HSE06 gives fluorine replacing oxygen (FO) (site 4 of 6) in Ca₂AgTeO₆ in #1 (sublattice concentration 1/18) (remark: doubtful: the cells may be in different spin or electronic states, so their differences needn't come from the stated change) a substitution energy of -2.97 eV.
TM predicts that osmium replacing iron (OsFe) in B2 iron monoaluminide (sublattice concentration 1/16) (remark: doubtful: it includes the strain energy of another functional's geometry) has a substitution energy of -0.03 eV.
rev-vdW-DF2 gives substitutional scandium (ScAu) in fcc gold (sublattice concentration 1/27) (remark: doubtful: it includes the strain energy of another functional's geometry) a substitution energy of -2.43 eV.
PET-OMat-S (machine-learned potential) gives lead replacing lithium (PbLi) in lithium triniobate (LiNb₃O₈) in #63 (sublattice concentration 1/4) a substitution energy of 1.73 eV.